DFT results

Compound & Space group & System & Functional & Remark & Result \\
\hline
AlB3N4 & P-4m2, No. 115 & (001) biaxial strain, ε = +3.6% & SG4 & - & calculated minimum vertical band gap 2.853 eV \\
Sr2NiAuN (strontium nickel gold nitride) & P4/mmm, No. 123 & - & PBEsol+DMFT & - & highest long-lived on-site d-electron moment in the paramagnetic (PM) phase 0.020 Bohr magnetons; max. d-shell μ_inst 0.711 Bohr magnetons; m*/m_band 1.040 \\
Pb2Cd2SeTe3 & R3m, No. 160 & keeping the Cd2Hg2SeTe3 lattice & HSE06 & - & calculated Eg 1.1 eV \\
Zn2Mg2S3Te & Amm2, No. 38 & - & PBEsol & - & lowest optical phonon frequency at Γ (imaginary shown as negative) 45.90 cm⁻¹ \\
Ca2RhSi (calcium rhodium silicide) & Amm2, No. 38 & - & r2SCAN & - & atomic volume 24 A^3/atom \\
Zr2TiZn intermetallic & P4/mmm, No. 123 & - & WC & without LO-TO splitting & top zone-centre optical mode 240 cm⁻¹ \\
Zr5VAu2 intermetallic & P-4m2, No. 115 & - & PET-OMat-S (machine-learned potential) & not the ground state & transverse sound velocity vt of the polycrystalline aggregate 2.425 km s⁻¹; Debye temperature from elastic constants 296.3 K \\
TiNiCo4 & F-43m & - & LDA & - & calculated Eg 0.0 eV \\
AlZnPSe & R3m, No. 160 & - & BEEF-vdW & - & heat of formation -0.7 eV atom⁻¹ \\
B3Al2As4Sb & R3m, No. 160 & - & TM & doubtful & CBM effective mass 0.40 m₀ \\
Hf2WGa3 intermetallic & R-3m, No. 166 & - & PBEsol & - & atomic volume 17 A^3/atom \\
PbMg2SiSb4 & I-4, No. 82 & (001) biaxial strain, ε = -0.8% & r2SCAN & - & a 6.439 Å; unit cell dimension c 12.74 Å; theoretical density 4.847 g/cm³; average nearest-neighbor distance ⟨dNN⟩ 2.684 Å; min. Si–1NN distance 2.584 Å; longest Si bond length in the first coordination shell 2.584 Å \\